Calculated properties

At the ωB97X-D3(BJ) level, gaseous Si(allyl)(OMe)3 (name: (allyl)trimethoxysilane) shows a smallest O-Si-allyl angle of 94 degrees and a largest O-Si-allyl angle of 132 degrees.